Within PBE0-D3(BJ) on r²SCAN+rVV10 geometries, the reaction Si-O + H2 → Si-H + H-O of one molecule with one Si-O bond in a-Zn2SiO4 (at one 1.68 Å bond picked as typical, with the attacked Si bonded to 4 O, and the leaving O to 1 Si and 3 Zn at angles of 87°, 108° and 108° to the bond) (remark: the same calculation in r2SCAN+rVV10 missed its lab check on reaction energies; a learned potential made the glass; other bonds change too; the search is unsure in glasses with a metal; reducing the cations instead may be far more favourable) is found to have a reaction energy (from the free gas and the empty glass, negative if favourable) of 1.14 eV. solution-phase oxidation of the Ge-Ge linkage of GeH(OH)2-GeH3 (a molecular cluster representing germanium) by H2O2 together with F⁻ in water (3 further explicit waters, etchant at 1 mol/L, its parts already together, multistep oxidation) was studied in PBE0-D3(BJ)/SMD//B3LYP-D4 (remark: this method missed its lab check), where its Gibbs energy of the reactant complex relative to the separated reactants (25 °C) equals 11.5 kJ/mol, its Gibbs energy of the first transition state relative to the separated reactants (Ge-O forms and 2 H transfers, 25 °C) equals 65.3 kJ/mol, its Gibbs energy of the intermediate relative to the separated reactants (adduct, 25 °C) equals 55.8 kJ/mol, its Gibbs energy of the second transition state relative to the separated reactants (Ge-O forms, Ge-Ge breaks, O-O breaks and H transfer, 25 °C) equals 110.2 kJ/mol and its Gibbs energy of the product complex relative to the separated reactants (25 °C) equals -357.9 kJ/mol. the encounter complex for gas-phase conversion of WO(CH3)Cl3 and Al(CH3)3 into WO(CH3)2Cl2 and Al(CH3)2Cl by ligand exchange (singlet) was studied in PBE0-D3(BJ)//ωB97X-D3(BJ) (ωB97X-V for some structures) (remark: not checked against measurements), where its enthalpy at 298 K relative to the separated reactants equals -42.8 kJ/mol. the reaction TiCpCl2* → TiCl2* + (Cp)* on Si/Ti-terminated Ti5Si3(0001) was studied in rev-vdW-DF2 (remark: the program warned about an electronic state), where its Ti-C distance in the transition state (breaking bond) equals 2.71 Å, its magnitude of the transition state's imaginary frequency (rigid slab) equals 27 cm-1, its net Bader charge on the adsorbate in the transition state equals -1.26 e and its zero-point correction to the forward barrier equals -0.05 eV. the homogeneous gas reaction in which ZrF4 and SiCl4 swap ligands to yield ZrClF3 and SiCl3F was studied in transition-state theory with Eckart tunneling on PBE0-D3(BJ)//ωB97X-D3(BJ) (remark: not checked against measurements; part of the path wasn't followed, so the barrier may be higher), where its log10 of the rate constant in cm³ molecule⁻¹ s⁻¹ (100 °C, high-pressure limit) equals -22.2, its log10 of the rate constant in cm³ molecule⁻¹ s⁻¹ (200 °C, high-pressure limit) equals -20.6, its log10 of the rate constant in cm³ molecule⁻¹ s⁻¹ (300 °C, high-pressure limit) equals -19.5 and its log10 of the rate constant in cm³ molecule⁻¹ s⁻¹ (400 °C, high-pressure limit) equals -18.7. An O atom (bonded to 1 In, 2 Ga and 1 Zn; 2.42 Å from the defect) at an O vacancy (charge 0; the missing O was bonded to 1 In and 2 Ga; nearest metals Ga at 1.6 Å, Ga at 1.6 Å, In at 2.3 Å, Ga at 3.5 Å and Ga at 3.8 Å) in amorphous InGaZnO_x (In/Ga/Zn molar ratio 2/3/1) was studied in r2SCAN meta-GGA (remark: such values missed their lab check; a learned potential made the glass), where its quadrupole coupling C_Q of ¹⁷O equals 1.47 MHz and its field-gradient asymmetry η equals 0.79. An O atom (bonded to 2 In and 2 Zn; 2.60 Å from the defect) at an O vacancy holding two H (charge 0; as two H on metals; the missing O was bonded to 4 In; nearest metals In at 2.1 Å, In at 2.3 Å, In at 2.4 Å, In at 2.8 Å and Zn at 3.7 Å) in amorphous In-Zn oxide (In:Zn = 2:1) was studied in r2SCAN meta-GGA (remark: not checked against measurements; a learned potential made the glass; with the core hole its sign may differ), where its initial-state O 1s binding-energy shift (relative to its element's mean in the defect-free film) equals 0.04 eV and its initial-state O 1s binding-energy shift (relative to the same atom without the defect) equals 0.31 eV. Within r²SCAN+rVV10, the band of the Si-O stretch of OH bonded to Si (mixed with the bend of OH bonded to Si; motion of the slab's own bonds; 9 modes per cell) at the reacting site before the step O-SiMe3* + AlCl3 → O-AlCl2* + SiMe3Cl (earlier: SiMe3(NMe2) binds at O-H and loses NMe2 as HNMe2) on α-cristobalite SiO2(101) with 4.9 single silanols per nm² (1.6 nm² cell) (remark: such values missed their lab check in r2SCAN+rVV10) is found to have a harmonic wavenumber (intensity-weighted mean) of 921 cm-1 and a harmonic wavenumber with D in place of H of 889 cm-1. A complex of oxygen on the carbon site and magnesium on the silicon site in 4H-silicon carbide (4H polytype, charge +1, spin 1/2, on the hexagonal site of C and the quasi-cubic site of Si, about C1 symmetry, nucleus: O with 3 Si at 1.91 to 1.92 Å and 1 Mg at 2.09 Å, part of the defect, 3.49 Å from the atom with the most spin) was studied in HSE06 hybrid DFT, where its isotropic ¹⁷O hyperfine coupling a equals 1.69 MHz, its axial ¹⁷O hyperfine coupling b (A∥ = a + 2b) equals -0.47 MHz, its quadrupole coupling eQVzz/h of ¹⁷O equals 4.71 MHz, its field-gradient asymmetry η equals 0.05, its net spin on the atom (in its Voronoi cell) equals 0.001 electrons and its net p spin on the atom (in its PAW sphere) equals 0.001 electrons. The reaction HF(g) → HF(surface, split or whole) on HF-covered tetragonal SrTiO3(001), SrO-terminated, at 0.8 HF per nm², starting from the bare surface (1.21 nm² cell) was studied in HSE06//r²SCAN+rVV10 (remark: not checked against measurements), where its mean reaction energy (from zero up to this coverage) equals -2.16 eV. C on O's site near the interface of amorphous Al2O3 on β-Ga2O3(-201) (3.4 Å into the β-Ga2O3 from interface 1) was studied in r2SCAN meta-GGA (remark: one site in one model; includes a wider rearrangement of the stack; an unsure charge correction; its depth differs with its charge; the same calculation in HSE06 missed its lab check), where its transition level above valence band of β-Ga2O3 (+4/+2) equals 1.81 eV. H2O(ads) → OH(ads) + H(ads) on Si-terminated IrSi(011), axes b < a < c, at an Si precoverage of 15.3 nm⁻² (1.57 nm² cell) was studied in RPBE//rev-vdW-DF2 (remark: not checked against measurements; the surface itself rearranges; the layer is metastable), where its reaction energy (each species adsorbed separately) equals -1.73 eV. Within r2SCAN meta-GGA, a vacancy on the silicon sublattice in zirconium silicate (ZrSiO4) (space group I41/amd) (net spin 1 μB at charge -3 and 0 μB at charge -4) (remark: one charge is never the lowest (negative U)) is found to have a mass-weighted displacement ΔQ between the charge states (-3/-4) of 3.00 amu^½ Å and a largest displacement of an atom between the charge states (-3/-4) of 0.21 Å. An O atom (neighbours In at 2.07 Å (which has 5 O), In at 2.12 Å (5 O), In at 2.17 Å (6 O), In at 2.29 Å (5 O); 2.72 Å from the defect) at interstitial H (charge -1; as H on metal; nearest metals In at 1.7 Å, In at 3.1 Å, In at 3.1 Å, In at 3.2 Å and In at 3.5 Å) in amorphous In2O3 was studied in r2SCAN meta-GGA (remark: such values missed their lab check; a learned potential made the glass; usually not the lowest form at this charge; includes a lasting rearrangement of the glass), where its quadrupole coupling C_Q of ¹⁷O equals -3.06 MHz and its field-gradient asymmetry η equals 0.21. An In atom (neighbours O at 2.07, 2.07, 2.10 and 2.15 Å; H at 1.81 Å; nearest metal Zn at 3.22 Å; 1.81 Å from the defect) at interstitial H (charge -1; as H on metal; nearest metals In at 1.8 Å, In at 1.9 Å, Zn at 2.7 Å, Zn at 3.4 Å and In at 3.4 Å) in amorphous InGaZnO_x (In/Ga/Zn molar ratio 5/1/3) was studied in LAK ΔSCF on r²SCAN geometries (remark: not checked against measurements; a learned potential made the glass; usually not the lowest form at this charge; includes a lasting rearrangement of the glass; without the cell's charged background, about 0.2 eV higher per unit of positive charge), where its core-level In 3d binding-energy shift (relative to its element's mean in the defect-free film) equals -0.37 eV. Br migration by the interstitial mechanism in Pt (space group Fm-3m) (under 1 bar of Br2, as if the solution stayed dilute and no compound formed) was studied in r²SCAN + harmonic transition-state theory (remark: not checked against measurements; run without spin, though r2SCAN would give the crystal moments; the small cell strains the interstitial, raising its energy; the small cell strains the saddle, raising its energy), where its log10 of the permeability in atoms/(m s) (100 °C) equals -80.6, its log10 of the permeability in atoms/(m s) (400 °C) equals -36.9 and its log10 of the permeability in atoms/(m s) (800 °C) equals -16.6. Within optB86b-vdW on r²SCAN geometries, La migration by the vacancy mechanism in IrO2 (space group P42/mnm) (on Ir's site, paired with a vacancy of Ir, rich limits set by the pure elements or spontaneous vacancies, ignoring other compounds) (remark: the same calculation in r2SCAN missed its lab check; a structure wasn't relaxed in its final electronic state; diffusion in real samples may be far faster) is found to have an activation energy of diffusion with equilibrium vacancies (Ir-rich) of 6.41 eV and an activation energy of diffusion with equilibrium vacancies (O-rich) of 3.57 eV. Tellurium on the antimony site in Al8SbAs7 (space group F-43m) (an ordered alloy, with the pure elements as reservoirs) was studied in HSE06 hybrid DFT (remark: not checked against measurements), where its formation energy with Fermi level in mid gap equals -0.58 eV, its most stable charge with Fermi level in mid gap equals 1 e and its formation energy with Fermi level at valence band top (charge +1) equals -1.42 eV. Within PBEsol on HSE06 geometries, yttrium on the hafnium site in HZO (HfZrO4) (space group Pc) (polar orthorhombic phase, Hf and Zr in alternate (001) planes, charge 0, spin 1/2, about C1 symmetry, nucleus: Hf with 7 O at 2.02 to 2.22 Å, 2.21 Å from the atom with the most spin) (remark: a lower, rearranged state exists; the defect's images may have set the spin's place) is found to have a net spin on the atom (in its Voronoi cell) of -0.011 electrons. Within DD-PBE0 + transition-state theory with r²SCAN prefactors, an O vacancy holding one H in amorphous In-W oxide (In:W = 14:1) (mean over sites) (remark: a learned potential made the glass; not checked against measurements; only 6 of 12 sites gave a value; in r2SCAN it would probably ionise first at most sites) is found to have a log10 of the lowest-barrier hop's rate per second (charge +1, from H on metal to a hydroxyl, at 100 °C) of -4.0, a log10 of the lowest-barrier hop's rate per second (charge +1, from H on metal to a hydroxyl, at 250 °C) of 0.8 and a log10 of the lowest-barrier hop's rate per second (charge +1, from H on metal to a hydroxyl, at 400 °C) of 3.6. B on Si's site next to N on O's site in HfSiO4 (space group I41/amd) (charge -1, spin 1/2, about Cs symmetry, nucleus: Hf with 7 O at 2.12 to 2.30 Å and 1 N at 2.18 Å, 2.18 Å from the atom with the most spin) was studied in DD-PBE0 on HSE06 geometries, where its net spin on the atom (in its Voronoi cell) equals 0.004 electrons. Within harmonic transition-state theory on optB88-vdW//rev-vdW-DF2, the reaction MoOCl4* + SiCl3* → MoOCl3* + SiCl4* on Mo/Si-terminated tetragonal MoSi2(110) (remark: the same calculation in rev-vdW-DF2 missed its lab check on barriers) is found to have a log10 of the forward rate constant in s⁻¹ (200 °C, per site at unit coverages) of 6.5, a log10 of the forward rate constant in s⁻¹ (300 °C, per site at unit coverages) of 7.6, a log10 of the forward rate constant in s⁻¹ (400 °C, per site at unit coverages) of 8.4 and a log10 of the backward rate constant in s⁻¹ (300 °C, per site at unit coverages) of 4.8. The reaction AsH2C(CH3)3(g) + CH3* → AsHC(CH3)3* + CH4(g) (exchange with a surface group; the molecule's H atom bonds to the surface group's C atom, and the rest of the molecule stays on the surface) at a surface Ga atom on otherwise clean GaP(110) (a neighbouring P bears H, 1.25 nm² cell) was studied in r²SCAN+rVV10 (remark: its k-points omit Γ, so the gap may be too wide), where its highest occupied level of the slab (before the step, relative to vacuum) equals -5.62 eV, its lowest unoccupied level of the slab (before the step, relative to vacuum) equals -3.71 eV and its highest occupied level of the slab (after the step, with any gaseous product gone, relative to vacuum) equals -5.27 eV. Within PBE0-D3(BJ) on r²SCAN+rVV10 geometries, the reaction W-O + H2S → W-SH + H-O of one molecule with one W-O bond in a-WO3 (at one 2.02 Å bond picked as typical, with the attacked W bonded to 5 O, and the leaving O to 2 W at an angle of 170° to the bond) (remark: a learned potential made the glass; its cells are open ones, with large voids; the attacked bond doesn't fully break) is found to have a calculated gap of the cell at Γ (at the transition state) of 2.95 eV and a calculated gap of the cell at Γ (in the product) of 3.96 eV.